First-principles data

[r²SCAN+D3(BJ)] TaV2SnS8 (tantalum vanadium tin sulfide) (P2/m, #10): net spin moment = 0.25 Bohr magnetons per atom
[LDA] TiTaNbMn3 intermetallic (I4/mmm, #139): net spin moment = 0.00 Bohr magnetons per atom
[SCAN+rVV10] Mo2CoNi intermetallic (I4/mmm, #139), (1 0 0) facet, 7.4 Å film: net spin moment = 0.26 Bohr magnetons per atom
[HSE06] hexagonal Cl3CsV (P63/mmc, #194) (remark: not the ground state): net spin moment = 0.60 Bohr magnetons per atom
[r2SCAN] Mn2HfWO8 (manganese hafnium tungsten oxide) (Cmmm, #65), (0 1 0) facet, 3.5 Å film (remark: not the ground state): net spin moment = 0.67 Bohr magnetons per atom
[PBEsol] PtNi3 intermetallic (R-3m, #166), (11-20) facet, 5.2 Å film: net spin moment = 0.62 Bohr magnetons per atom
[EV93] BaMnP2Se8 (P-3, #147), (10-10) facet, 5.3 Å film (remark: doubtful): net spin moment = 0.33 Bohr magnetons per atom
[HSE06] AsCo2LaN (Cmcm, #63): net spin moment = 0.85 Bohr magnetons per atom
[LDA+U] CoTeMoO6 (P21212), sheet, 2 layers (remark: not the ground state): net spin moment = 0.33 Bohr magnetons per atom
[HSE06] ZrRuFeSn intermetallic (F-43m, #216), (1 1 0) facet, 11.1 Å film: net spin moment = 0.43 Bohr magnetons per atom
[PBEsol] Pd10CdNi intermetallic (C2/m, #12): net spin moment = 0.25 Bohr magnetons per atom
[HSE06] MnFe2PdNi2, (110) film, about 7 Å thick: net spin moment = 2.06 Bohr magnetons per atom